First-principles data

r²SCAN run on MoPt2-type VPt₂, calculated at 300 K (remark: metallic, and in good metals electrons carry most of the heat; the lattice part leaves out scattering by electrons, so may be too high) finished: carrier thermal conductivity LσT at room temperature calculated with PBEsol = 55 W/(m·K), κ_ph ∥ a = 14 W/(m·K), lattice thermal conductivity κ_l in the b direction = 7.5 W/(m·K), c-axis phonon thermal conductivity k_ph = 6.1 W/(m·K)